DFT results

K₂AgTaO₄ (No. 123)
functional: r2SCAN
volume: 16.0 Å³ per atom